Simulation summary

Crystal	Symmetry	Case	Functional	Remark	Relative formation energy of C (most stable site = 0) under extreme W-rich conditions, at which a native defect forms at no energy cost [eV]	Relative formation energy of C (most stable site = 0) under extreme Si-rich conditions, at which a native defect forms at no energy cost [eV]	Formation energy relative to the most stable C site, at the midpoint of the chemical potential range [eV]
Si₂W	I4/mmm, no. 139	off-center substitutional C at the W site	RPBE	not checked against measurements; may not be converged with the cell's size	5.48	0.00	1.84